Task: estimate the PBEsol ΔSCF on r2SCAN+rVV10 geometries result for a Cl atom (bonded to Al) of intact adsorbed AlCl3 on adsorbate-free Ru (0001) facet (coverage 0.99 × 10¹⁴ cm⁻²) (remark: its lab check passed, but had no case like this; at best metastable, as a reacted form is lower).
Answer: Cl 2p3/2 core-level binding energy (CLBE, Fermi-level reference, aligned to one measured peak) 198.20 eV

Q: What does LDA on r2SCAN+rVV10 geometries give for a shorted capacitor of polar (Pca21) HfO2 (001) between NiO2-ended LaNiO3(001) electrodes (8 cation planes thick, cubic perovskite LaNiO3 strained to fit the film, abrupt single-domain model, polarization counted from cubic fluorite) (remark: not checked against measurements; the electrode is strained by up to 6.6%; an electrode reconstructed; a band edge is near the Fermi level in r2SCAN+rVV10, so carriers may spill into the film)?
A: The normal component of the electric field within the film (negative if directed against the polarisation) is -1.1 MV/cm.

Q: What does transition-state theory on optB88-vdW//r2SCAN+rVV10 give for the reaction Ru(EtCp)(dmpd) → Ru(EtCp)* + dmpd* (Ru(EtCp)(dmpd) = (2,4-dimethylpentadienyl)(ethylcyclopentadienyl)ruthenium) at a full inhibitor layer of pyridine (bound by pyridine → C5H4N* + ½ H2; 4.5 per nm²) on clean TiN(100) surface (1.78 nm² supercell, gas pressure 10 Pa) (remark: not checked against measurements; from a constrained structure, not a true saddle; its electronic state is in doubt; the final products' energy is unknown; with estimated vibrations)?
A: The log10 of the net turnover frequency in s⁻¹ at 150 °C, neglecting competing reactions is -99.0, the log10 of the net turnover frequency in s⁻¹ at 250 °C, neglecting competing reactions is -80.4 and the log10 of the net turnover frequency in s⁻¹ at 350 °C, neglecting competing reactions is -67.7.

Task: estimate the optB88-vdW//r2SCAN+rVV10 result for the reaction Mo(CO)5* + H2 → Mo(CO)4(H2)* + CO on amorphous SiO2 with 4.1 OH per nm², carrying the product of Mo(CO)6 → Mo(CO)5* + CO (1.45 nm² cell) (remark: not checked against measurements; one patch of a glass that a learned potential made; the slab has a lower form).
Answer: reaction energy from the separated reactants to the adsorbed products 0.83 eV, reaction energy from the separated reactants to the separated products 1.02 eV and energy required to desorb the gaseous product 0.18 eV

Task: estimate the RPBE result for substitutional Mo on the Al sublattice paired with a single Al vacancy in Mo₃Al (No. 223) (remark: not checked against measurements).
Answer: complex binding energy (Al vacancy and Mo on Al's site, positive means attraction) 0.01 eV

Q: What does RPBE give for Nᵢ in Re₂Al (No. 139) (remark: not checked against measurements)?
A: The formation energy relative to the most stable N site in the extreme Re-rich limit, where a native defect has zero formation energy is 0.00 eV, the formation energy relative to the most stable N site in the extreme Al-rich limit, where a native defect has zero formation energy is 0.00 eV and the ΔEf relative to the most stable N site (midpoint chemical potentials) is 0.00 eV.

Task: estimate the ωB97M(2)//PBE0-D3(BJ) result for the gas-phase reaction HMe-amd → CH3NC(CH3)NCH2 + H2 (HMe-amd: N,N'-dimethylacetamidine) (remark: the same calculation in ωB97M-V missed its lab check on main-group barriers).
Answer: enthalpy of activation at 298 K for a single step 318.5 kJ mol⁻¹

Task: estimate the ωB97X-D3(BJ) result for gaseous SI2⁺ (doublet, cation of: sulfur diiodide).
Answer: center–ligand internuclear distance R(S–I) 2.289 Å and I–S–I angle 108 degrees

Q: What does B2GP-PLYP-D3(BJ)//ωB97X-D3(BJ) give for fragmentation of a free ZnBr molecule into atomic zinc and the Br⁻ anion upon electron capture (remark: not checked against measurements)?
A: The thermochemical threshold at 0 K is -1.61 eV.

Q: What does LC-ωPBE-D3(BJ)/SMD//B3LYP-D4 give for the Si(GeH₃)(SiH₃)(OH)-SiH₃/OH⁻ etch reaction (SiGe cluster model, Si-Si bond breaking, aqueous) (3 extra explicit H2O, [etchant] = 1 M, associative pathway) (remark: this method missed its lab check)?
A: The ΔG(separated reactants → product complex) at 25 °C is -80.5 kJ mol⁻¹.

Q: What does scalar-relativistic MP2 give for an isolated Sc⁰–Ir⁰ atom pair (lowest state found, E(AB) − E(A) − E(B)) (remark: not checked against measurements; lacks spin-orbit coupling, which matters here)?
A: The interaction potential at an internuclear distance of 1 Å is 133.1 eV, the interaction potential at an internuclear distance of 1.1 Å is 78.63 eV, the interaction potential at an internuclear distance of 1.2 Å is 44.95 eV and the interaction potential at an internuclear distance of 1.3 Å is 23.81 eV.

Task: estimate the DD-PBE0 on HSE06 geometries result for P_Al in 2H-AlN (charge +1, spin 1/2, about Cs symmetry, nucleus: N with 1 P at 1.75 Å and 3 Al at 1.93 to 1.98 Å, 1.75 Å from the atom with the most spin, mean of 2 alike) (remark: this charge is never the stable one).
Answer: isotropic ¹⁴N hfcc 55.7 MHz, ¹⁴N anisotropic hyperfine constant b (A∥ = a + 2b) 4.49 MHz, ¹⁴N NQCC 2.25 MHz and Voronoi spin population of the atom 0.110 electrons

Q: What does ωB97M-V//ωB97X-D3(BJ) give for the gas-phase ion-pair formation e⁻ + AlMe3(SMe2) → AlMe2(SMe2)⁺ + CH3⁻ + e⁻ (remark: not checked against measurements)?
A: The thermochemical threshold at 0 K is 8.44 eV.

Task: estimate the ωB97M-V/SMD//B3LYP-D4 with no outer waters result for [CeF₃(H₂O)₅]⁺ + F⁻ ⇌ [CeF₄(H₂O)₄] + H₂O in water (remark: this method missed its lab check; the method's mean absolute error on like measurements is 8.1 log units).
Answer: log K for binding at 25 °C 18.2 and ΔG°_rxn(25 °C) -103.8 kJ mol⁻¹

Q: What does r2SCAN+rVV10 give for the reaction 1/2 Cl2(g) → Cl(surface) on initially clean NiSi(010) (Pnma setting, b the shortest axis) after adsorption of 3.5 Cl/nm² (surface unit cell of 1.13 nm²) (remark: not checked against measurements; the starting surface has a lower form)?
A: The average reaction energy from zero to this coverage is -2.48 eV and the mean reaction energy between 0.9 nm⁻² and this coverage is -2.45 eV.

Q: What does rev-vdW-DF2 give for the band of the Si-H stretch of SiH bonded to three Si (2 modes per cell) at the reacting site before the step Cl* + H* → HCl(g) (at two bonded surface atoms (Si-Cl and Ge-H)) on (110)-oriented silicon with hydrogen surface termination outside the reaction site (1.3 nm² supercell) (remark: not checked against measurements)?
A: The absolute IR intensity A per cell (E-field perpendicular to the surface) is 15 km/mol.

Q: What does rev-vdW-DF2 give for MoH2Cp2 adsorbed on Si-terminated Mo5Si3(110)?
A: The ΔE_ZPE upon adsorption is 0 eV, the net QTAIM charge on the adsorbate is 0.12 e, the ΔΦ upon adsorption (1 adsorbate per 1.68 nm²) is -1.35 eV and the upper end of the adsorbate's harmonic vibrational spectrum is 3186 1/cm.

Task: estimate the rev-vdW-DF2 result for the reaction CH4* → CH3* + H* on Ir(111) precovered with 5.8 I per nm² (1.03 nm² cell) (remark: not checked against measurements).
Answer: ΔE_rxn (species adsorbed separately) 0.06 eV

Task: estimate the r2SCAN ΔSCF on r2SCAN+rVV10 geometries result for a surface W atom (bonded to 10 W, and to P of the adsorbate; level with the adsorbate-free surface's top heavy atom; one of 2 alike) beside reacted PH3 (split into HP (on W) and 2 × H (on W)) on adsorbate-free W (110) facet (coverage 0.88 × 10¹⁴ cm⁻²) (remark: its lab check passed, but had no case like this; other products may be lower).
Answer: W 4f7/2 core-level binding energy (CLBE, Fermi-level reference, aligned to one measured peak) 31.14 eV, ΔBE(W 4f7/2) vs. the substrate peak -0.25 eV, W 4f7/2 CLS in the initial-state approximation, relative to the substrate peak -0.14 eV and final-state relaxation term in BE(W 4f7/2) − BE(substrate W 4f7/2) -0.11 eV

Q: What does r2SCAN+rVV10 give for the reaction SiH2(g) → SiH2* (addition to dangling bonds; the Si atom bridges the two sites) at an atom of a step's edge and the lower terrace's nearest (bare Si and bare C) on H-covered 4H-SiC(0001̄) with bilayer steps, apart from the reacting sites (surface cell area 2.62 nm²) (remark: this method missed its lab check on barriers; no saddle was found)?
A: The E_act, measured from the start of the reaction coordinate is 0.00 eV.

Q: What does r2SCAN give for an O atom (bonded to 1 In, 1 Ga and 2 Zn; 3.66 Å from the defect) at interstitial H (charge -1; as a hydroxyl; nearest metals Ga at 2.7 Å, In at 2.8 Å, In at 2.8 Å, Zn at 2.9 Å and In at 2.9 Å) in InGaZnO₄ in the amorphous state (remark: such values missed their lab check; a learned potential made the glass; it may ionize in a larger cell; metals trap two of the electrons, and in HSE06 such forms are almost never as stable as charge +1)?
A: The ¹⁷O quadrupole coupling C_Q (eQV_zz/h) is -1.63 MHz and the electric-field-gradient (EFG) asymmetry η is 0.85.

Q: What does HSE06 ΔSCF on r2SCAN geometries give for an In atom (with a share of the trapped electrons; neighbours O at 2.10, 2.27 and 2.53 Å; nearest metal Zn at 2.60 Å; 3.08 Å from the defect) at interstitial H (charge -1; as a hydroxyl; nearest metals In at 2.6 Å, In at 2.6 Å, Ga at 2.6 Å, In at 3.0 Å and In at 3.1 Å) in a-InGaZnO (In:Ga:Zn = 2:1:1) (remark: not checked against measurements; a learned potential made the glass; it may ionize in a larger cell; metals trap two of the electrons, and in HSE06 such forms are almost never as stable as charge +1; includes a lasting rearrangement of the glass; without the cell's charged background, about 0.2 eV higher per unit of positive charge)?
A: The ΔBE(In 3d) relative to the In mean in the defect-free film is -0.59 eV.

Q: What does vdW-DF2 give for CF₂ adsorbed on the bare (111) facet of Pt (undissociated, 0.94 molecules/nm²) (remark: the same calculation in r2SCAN+rVV10 missed its lab check)?
A: The energy of adsorption, negative when adsorption is favorable is -2.16 eV.

Q: What does LAK ΔSCF on r2SCAN geometries give for a Ga atom (neighbours O at 1.84, 1.84 and 1.84 Å; H at 1.65 Å; nearest metal Zn at 3.09 Å; 1.65 Å from the defect) at an O vacancy holding one H (charge -1; as H on metal; the missing O was bonded to 2 Ga and 1 Zn; nearest metals Ga at 1.8 Å, Zn at 1.9 Å, Ga at 2.7 Å, Ga at 3.1 Å and Ga at 3.4 Å) in a-InGaZnO (In:Ga:Zn = 1:1:4) (remark: not checked against measurements; a learned potential made the glass; it may ionize in a larger cell; metals trap two of the electrons, and in HSE06 such forms are almost never as stable as charge +1; without the cell's charged background, about 0.2 eV higher per unit of positive charge)?
A: The ΔBE(Ga 2p) relative to the Ga mean in the defect-free film is -0.14 eV.